Simulation summary

ScYO4 (space group Cm) | r²SCAN | volume: 12 Å³/atom
LiPtCaSr (space group Cm) | PET-OMat-S (machine-learned potential) | volume: 30 Å³/atom